Cs2CoSiO4 [Cmc21] was studied in r2SCAN+U, where its D$_{calc}$ equals 4.66 g/cc and its E$_{hull}$ (compound itself excluded from the hull) equals -27 meV/atom. O$_4$RhSb [Pnc2] was studied in r²SCAN, where its D$_{calc}$ equals 7.26 g/cc, its E$_{hull}$ (compound itself excluded from the hull) equals 20 meV/atom and its E$_{coh}$ equals 4.51 eV atom⁻¹. Within r2SCAN+U, SrFe2TeF4 [C2] is found to have a D$_{calc}$ of 4.75 g/cc and an E$_{hull}$ (compound itself excluded from the hull) of 151 meV/atom. Within r²SCAN, antiperovskite AsCr$_3$N is found to have a D$_{calc}$ of 6.84 g/cc, an E$_{hull}$ (compound itself excluded from the hull) of 137 meV/atom, an E$_{coh}$ of 3.99 eV atom⁻¹ and a density of states at the Fermi level of 0.53 per eV per atom. Bi$_2$CuLa [P4/nmm] was studied in r²SCAN, where its D$_{calc}$ equals 9.57 g/cc, its E$_{hull}$ (compound itself excluded from the hull) equals 22 meV/atom, its E$_{coh}$ equals 3.73 eV atom⁻¹ and its density of states at the Fermi level equals 0.30 per eV per atom. Within GGA-PBE, cubic HOY [F$\bar{4}$3m] is found to have a D$_{calc}$ of 4.73 g/cc, an E$_{hull}$ (compound itself excluded from the hull) of -23 meV/atom and an E$_{coh}$ of 5.48 eV atom⁻¹. Within r²SCAN, BaB2O4 [C2] is found to have a D$_{calc}$ of 3.75 g/cc, an E$_{hull}$ (compound itself excluded from the hull) of 15 meV/atom and an E$_{coh}$ of 6.56 eV atom⁻¹. When BaB2O4 (β, R3c) is measured, the density is 3.85 g/cm³ (single crystal). Within r²SCAN, HfN$_6$Sc$_4$Sr [P$\bar{3}$m1] is found to have a D$_{calc}$ of 5.87 g/cc, an E$_{hull}$ (compound itself excluded from the hull) of 96 meV/atom and an E$_{coh}$ of 6.31 eV atom⁻¹. Within r2SCAN+U, F$_6$KMoNb$_2$ [R$\bar{3}$m] is found to have a D$_{calc}$ of 4.53 g/cc, an E$_{hull}$ (compound itself excluded from the hull) of 624 meV/atom and a density of states at the Fermi level of 0.33 per eV per atom. Li2Fe2MoO5 [P21] was studied in r2SCAN+U, where its D$_{calc}$ equals 5.12 g/cc and its E$_{hull}$ (compound itself excluded from the hull) equals 32 meV/atom. Within GGA-PBE, As$_2$Cs$_2$Ni [Cmcm] is found to have a D$_{calc}$ of 4.71 g/cc, an E$_{hull}$ (compound itself excluded from the hull) of -29 meV/atom and an E$_{coh}$ of 2.85 eV atom⁻¹. Within r²SCAN, BiCrO$_6$Te [P312] is found to have a D$_{calc}$ of 6.96 g/cc and an E$_{coh}$ of 4.38 eV atom⁻¹.